Nd2Be2SiO7 (P-421m) / DD-r²SCANH (remark: 4f levels left out) / difference between the lowest direct and fundamental band gaps (E<sub>dir</sub> − E<sub>g</sub>) in DD-r2SCANH: 0.00 eV
tetragonal SrTe<sub>3</sub>O<sub>8</sub> (P4<sub>2</sub>/m, tetragonal) / r2SCAN meta-GGA / optical dielectric constant calculated with r2SCAN: 4.71
triclinic AuIn<sub>3</sub>O<sub>6</sub> (P-1, triclinic) / HSE06 hybrid DFT / calculated min. direct gap: 2.99 eV / calculated fundamental gap including spin–orbit effects: 2.62 eV / D<sub>calc</sub>: 8.62 g/cm³ / decomposition energy ΔE<sub>d</sub> (compound minus competing phases): 52 meV atom⁻¹
monoclinic Ag<sub>16</sub>CuHg<sub>7</sub>Si<sub>8</sub>O<sub>32</sub> (P2, monoclinic) / HSE06 hybrid DFT / calculated bandgap: 1.61 eV
Li2In2SiSe6 (Cc), (010) surface / HSE06, as a correction to r²SCAN+rVV10 / HSE06 depth of the valence band maximum below the vacuum level: 6.79 eV / HSE06 electron affinity: 4.35 eV
triclinic Bi<sub>15</sub>AlZr<sub>8</sub>O<sub>40</sub> (P1, triclinic) / r²SCANh / calculated fundamental gap including spin–orbit effects: 2.84 eV / D<sub>calc</sub>: 8.87 g/cm³
monoclinic SnNbO<sub>4</sub> (Cm, monoclinic), Ti incorporated on the Nb sublattice / r²SCAN, against HSE06's band edges / donor level below the CBM: 0.73 eV / acceptor ionization energy: 1.17 eV / depth of the defect's deepest level from the nearer band edge: 0.73 eV
orthorhombic Ba<sub>3</sub>Sr<sub>4</sub>O<sub>7</sub> (Immm, orthorhombic) / r²SCANh / E<sub>f</sub>: -2.84 eV atom⁻¹
delta-AuSn (P63/mmc), (10-10) surface / RPBE / RPBE ΔE<sub>ads</sub>(*H): 0.30 eV
orthorhombic CsVO<sub>3</sub> (Pbcm, orthorhombic) / HSE06 hybrid DFT / calculated min. direct gap: 4.74 eV / calculated fundamental gap including spin–orbit effects: 4.71 eV [measured: optical gap 3.37 eV (powder, indirect transition, Tauc plot)]
orthorhombic GdTiSbO<sub>6</sub> (Pna2<sub>1</sub>, orthorhombic) / HSE06 hybrid DFT / calculated bandgap: 4.42 eV
rocksalt ZrC(100) (Fm-3m, cubic) / r2SCAN meta-GGA / non-dissociative CH<sub>4</sub> adsorption energy with the r2SCAN functional: -0.11 eV
trigonal Ti<sub>3</sub>NbSn<sub>2</sub>C<sub>2</sub> (P3m1, trigonal) / r²SCAN+rVV10 / net magnetization: 0.00 μB per atom
monoclinic ZnAs<sub>2</sub> (P2<sub>1</sub>/c, monoclinic) / HSE06 with spin-orbit coupling where it matters, averaged at 300 K, over all directions / ⟨m<sub>h</sub>*⟩ (HSE06): 0.35 m0 [measured: hole mass 2.45 m_e (monoclinic)]
ZnGa8V7O24 (P-3m1) / r²SCAN+U / E<sub>f</sub>: -2.25 eV atom⁻¹
tetragonal Fe<sub>5</sub>Ga<sub>2</sub>Si(001) (P4/mmm, tetragonal) / r2SCAN meta-GGA / γ<sub>surf</sub>: 1.81 J/m²